| compound | functional | result |
|---|---|---|
| NbC (100)/cubic TaN (100) | r2SCAN+rVV10 | work of separation per unit area 3.50 J/m²; closest atomic contact across the interface 2.23 Å; work function of the film minus that of the substrate 0.585 eV |
| Si<sub>2</sub>N<sub>2</sub>O (110)/GaP (110) | r2SCAN+rVV10 | work of separation per unit area 0.952 J/m²; closest atomic contact across the interface 1.76 Å; dipole-induced potential shift at the interface 0.232 eV |